Within DFT (r2SCAN), LiCr3O2F6 in P21/c is found to have a highest spin moment of any atom of 2.860 μ_B.
Within SevenNet-l3i5 (machine-learned potential), ordered Hg₀.₅Zn₀.₅Se₀.₅Te₀.₅ in #25 is found to have a frequency of the lowest Γ-point optical mode (negative values denote imaginary frequencies) of 30.82 cm-1.